Simulation summary

Calculations on the gas-phase reaction Ba(OMe)2 → Ba(OMe) + OMe with ωB97M-V//PBE0-D3(BJ) (remark: not checked against measurements) yield a bond dissociation energy at 298 K (as an enthalpy) of 386.5 kJ/mol, a free energy change ΔG for the reaction at 298 K, 1 bar of 353 kJ/mol, a free energy change ΔG for the reaction at 500 K, 1 bar of 328 kJ/mol and a free energy change ΔG for the reaction at 700 K, 1 bar of 302 kJ/mol. With ωB97M-V//PBE0-D3(BJ), we obtain for the gas-phase reaction Al(CH2SiMe3)Cl2 → AlCl2 + CH2SiMe3 (remark: not checked against measurements) a bond dissociation energy at 298 K (as an enthalpy) of 367.7 kJ/mol, a free energy change ΔG for the reaction at 298 K, 1 bar of 310 kJ/mol, a free energy change ΔG for the reaction at 500 K, 1 bar of 269 kJ/mol and a free energy change ΔG for the reaction at 700 K, 1 bar of 229 kJ/mol. Calculations on the gas-phase reaction AlH3(NEtMe2) → AlH2(NEtMe2) + H with ωB97M-V//PBE0-D3(BJ) in PySCF (remark: not checked against measurements) yield a bond dissociation energy at 298 K (as an enthalpy) of 379.9 kJ/mol. Calculations on the gas-phase reaction BMe2(CF3) → BMe(CF3) + Me with CCSD(T)//PBE0-D3(BJ) (remark: not checked against measurements) yield a bond dissociation energy at 298 K (as an enthalpy) of 448.9 kJ/mol. Calculations on the gas-phase reaction B(SiCl3)Cl2 → BCl2 + SiCl3 with ωB97M(2)//PBE0-D3(BJ) (remark: not checked against measurements) yield a bond dissociation energy at 298 K (as an enthalpy) of 367.8 kJ/mol. Calculations on the gas-phase reaction ZrF4(OMe2) → ZrF4 + Me2O with PBE0-D3(BJ) (remark: not checked against measurements) yield a bond dissociation energy at 298 K (as an enthalpy) of 73.9 kJ/mol and an entropy change of the reaction at 298 K and 1 bar of 140 J/(mol K). With r2SCAN-D4//PBE0-D3(BJ), we obtain for the gas-phase reaction PMe2(tBu) → PMe2 + tBu a bond dissociation energy at 298 K (as an enthalpy) of 239.1 kJ/mol. With CCSD(T)//PBE0-D3(BJ), we obtain for the gas-phase reaction BMe2Cl → BMe2 + Cl (remark: not checked against measurements) a bond dissociation energy at 298 K (as an enthalpy) of 516.7 kJ/mol. With ωB97M-V//PBE0-D3(BJ), we obtain for the gas-phase reaction Ir(EtCp)(chd) → Ir(EtCp) + chd (chd: 1,3-cyclohexadiene) (remark: not checked against measurements) a bond dissociation energy at 298 K (as an enthalpy) of 454.4 kJ/mol, a free energy change ΔG for the reaction at 298 K, 1 bar of 386 kJ/mol, a free energy change ΔG for the reaction at 500 K, 1 bar of 339 kJ/mol and a free energy change ΔG for the reaction at 700 K, 1 bar of 292 kJ/mol. Calculations on the gas-phase reaction IrCp(CO)(PF3) → IrCp(PF3) + CO with PBE0-D3(BJ) (remark: not checked against measurements) yield a bond dissociation energy at 298 K (as an enthalpy) of 307.7 kJ/mol and an entropy change of the reaction at 298 K and 1 bar of 167 J/(mol K). Calculations on the gas-phase reaction SiF3(iPr-amd) → SiF3 + iPr-amd (iPr-amd: N,N'-diisopropylacetamidinato) with ωB97M(2)//PBE0-D3(BJ) (remark: not checked against measurements) yield a bond dissociation energy at 298 K (as an enthalpy) of 466.7 kJ/mol. Calculations on the gas-phase reaction Sn(acac)2 → Sn(acac) + acac (acac: acetylacetonato) with r2SCAN-D4//PBE0-D3(BJ) (remark: not checked against measurements) yield a bond dissociation energy at 298 K (as an enthalpy) of 344.5 kJ/mol. Calculations on the gas-phase reaction ZnCl(OH) → Zn(OH) + Cl with PBE0-D3(BJ) yield a bond dissociation energy at 298 K (as an enthalpy) of 431.0 kJ/mol and an entropy change of the reaction at 298 K and 1 bar of 129 J/(mol K). Calculations on the gas-phase reaction Sn(allyl)Me3 → SnMe3 + allyl with CCSD(T)//PBE0-D3(BJ) (remark: not checked against measurements; the program warned about an electronic state) yield a bond dissociation energy at 298 K (as an enthalpy) of 235.7 kJ/mol. With PBE0-D3(BJ), we obtain for the gas-phase reaction TeH(OH) → TeH + OH (remark: not checked against measurements; spin-orbit coupling is treated only roughly) a bond dissociation energy at 298 K (as an enthalpy) of 243.0 kJ/mol and an entropy change of the reaction at 298 K and 1 bar of 124 J/(mol K). Calculations on the gas-phase reaction NbF2 → NbF + F with ωB97M(2)//PBE0-D3(BJ) (remark: not checked against measurements) yield a bond dissociation energy at 298 K (as an enthalpy) of 652.5 kJ/mol. Calculations on the gas-phase reaction Sn(OiPr)4 → Sn(OiPr)3 + OiPr with ωB97M-V//PBE0-D3(BJ) (remark: not checked against measurements) yield a bond dissociation energy at 298 K (as an enthalpy) of 325.0 kJ/mol, a free energy change ΔG for the reaction at 298 K, 1 bar of 263 kJ/mol, a free energy change ΔG for the reaction at 500 K, 1 bar of 218 kJ/mol and a free energy change ΔG for the reaction at 700 K, 1 bar of 174 kJ/mol. With r2SCAN-D4//PBE0-D3(BJ), we obtain for the gas-phase reaction GeCl3(OSiH3) → GeCl2(OSiH3) + Cl a bond dissociation energy at 298 K (as an enthalpy) of 369.5 kJ/mol. With CCSD(T)//PBE0-D3(BJ), we obtain for the gas-phase reaction SnCl2(AsH3) → SnCl2 + AsH3 (remark: not checked against measurements) a bond dissociation energy at 298 K (as an enthalpy) of 30.3 kJ/mol. Calculations on the gas-phase reaction WO(OtBu)4 → WO(OtBu)3 + OtBu with ωB97M(2)//PBE0-D3(BJ) (remark: not checked against measurements) yield a bond dissociation energy at 298 K (as an enthalpy) of 362.0 kJ/mol. Calculations on the gas-phase reaction TaCpCl4 → TaCpCl3 + Cl with ωB97M(2)//PBE0-D3(BJ) yield a bond dissociation energy at 298 K (as an enthalpy) of 326.8 kJ/mol. With CCSD(T)//PBE0-D3(BJ), we obtain for the gas-phase reaction SbMe2(NCO) → SbMe2 + NCO (remark: not checked against measurements) a bond dissociation energy at 298 K (as an enthalpy) of 340.4 kJ/mol. Calculations on the gas-phase reaction WF6(NMe3) → WF6 + NMe3 with ωB97M(2)//PBE0-D3(BJ) (remark: this method missed its lab check) yield a bond dissociation energy at 298 K (as an enthalpy) of 50.4 kJ/mol. Calculations on the gas-phase reaction Zr(OH) → Zr + OH with ωB97M-V//PBE0-D3(BJ) (remark: not checked against measurements; spin-orbit coupling is treated only roughly; a ground state's spin is unsure) yield a bond dissociation energy at 298 K (as an enthalpy) of 503.7 kJ/mol, a free energy change ΔG for the reaction at 298 K, 1 bar of 470 kJ/mol, a free energy change ΔG for the reaction at 500 K, 1 bar of 447 kJ/mol and a free energy change ΔG for the reaction at 700 K, 1 bar of 424 kJ/mol. With ωB97M-V//PBE0-D3(BJ), we obtain for the gas-phase reaction TiI4 → TiI3 + I (remark: unsure, as CCSD(T) disagrees) a bond dissociation energy at 298 K (as an enthalpy) of 189.7 kJ/mol, a free energy change ΔG for the reaction at 298 K, 1 bar of 144 kJ/mol, a free energy change ΔG for the reaction at 500 K, 1 bar of 112 kJ/mol and a free energy change ΔG for the reaction at 700 K, 1 bar of 80 kJ/mol. With r2SCAN-D4//PBE0-D3(BJ), we obtain for the gas-phase reaction Bi(OH) → Bi + OH (remark: not checked against measurements) a bond dissociation energy at 298 K (as an enthalpy) of 262.4 kJ/mol. Calculations on the gas-phase reaction SnCl3(OiPr) → SnCl3 + OiPr with ωB97M(2)//PBE0-D3(BJ) (remark: not checked against measurements) yield a bond dissociation energy at 298 K (as an enthalpy) of 322.5 kJ/mol. With PBE0-D3(BJ), we obtain for the gas-phase reaction Sn(NMe2)3(OiPr) → Sn(NMe2)3 + OiPr (remark: not checked against measurements) a bond dissociation energy at 298 K (as an enthalpy) of 288.7 kJ/mol and an entropy change of the reaction at 298 K and 1 bar of 189 J/(mol K). With CCSD(T)//PBE0-D3(BJ), we obtain for the gas-phase reaction AlF3(C2H4) → AlF3 + C2H4 a bond dissociation energy at 298 K (as an enthalpy) of 62.4 kJ/mol. With ωB97M(2)//PBE0-D3(BJ), we obtain for the gas-phase reaction VCl → V + Cl (remark: a ground state's spin is unsure) a bond dissociation energy at 298 K (as an enthalpy) of 413.8 kJ/mol. With r2SCAN-D4//PBE0-D3(BJ), we obtain for the gas-phase reaction Ge(iPrCp)2 → Ge(iPrCp) + iPrCp (remark: not checked against measurements) a bond dissociation energy at 298 K (as an enthalpy) of 248.4 kJ/mol. With ωB97M(2)//PBE0-D3(BJ), we obtain for the gas-phase reaction MgCp2(NH3) → MgCp2 + NH3 (remark: not checked against measurements) a bond dissociation energy at 298 K (as an enthalpy) of 34.0 kJ/mol.